With HSE06-D3(BJ)//r2SCAN+rVV10 with a ωB97M-V cluster correction, we obtain for the etch step (*O)2Si(OH)2 + H2O(g) + NH3(g) → (*O)Si(OH)3 + *OH + NH3(g) (H2O breaking the Si-O back bond, with NH3 as the proton's relay; once the site has reacted with 1 H2O) on a-SiO2 (4.1 OH/nm²) (Si site with initial Si-O bond lengths of 1.61, 1.63, 1.63 and 1.63 Å, cleavage of the 1.63 Å bond, 1.45 nm² surface cell) (remark: r2SCAN+rVV10 missed its lab check on barriers; a higher saddle may lie on the way; one patch of a glass that a learned potential made; one site of one small amorphous model; the surface is metastable, as it has a lower form) an energy barrier from the adsorbed reactants to the transition state of 1.20 eV, a ΔETS vs. isolated reactants of -0.33 eV, a back-reaction barrier from an intermediate of 0.51 eV and an effective barrier (largest energy rise from an earlier to a later state along the pathway, including desorption) of 1.36 eV. Calculations on the reaction Si3H8(g) → SiH(SiH3)2* + H* (dissociative adsorption) at the two atoms of the upper terrace's last dimer (bare Si and bare Si) on clean Si(001)-2×1 with rebonded SB steps (4.73 nm² cell) with RPBE//r2SCAN+rVV10 (remark: r2SCAN+rVV10 missed its lab check on barriers; the steps were kept buckled, though a level form with spins is lower in some methods) yield an activation barrier from the adsorbed state of 0.03 eV, an energy of the transition state above the separated reactants of 0.20 eV, a ΔE‡_rev of 1.78 eV and a maximum uphill energy along the reaction pathway, from any state to any later one of 0.20 eV.